First-principles data

With HSE06 (relaxed in HSE06), we obtain for interstitial H in amorphous In-Hf oxide (In:Hf = 5:1) (155-atom sample no. 5) (remark: a learned potential made the glass; the activation energy is too high, to judge by measurements on In-Ga-Zn oxides) a macroscopic migration barrier, highest saddle on the easiest long-range path minus deepest-site energy, q = +1 of 1.19 eV.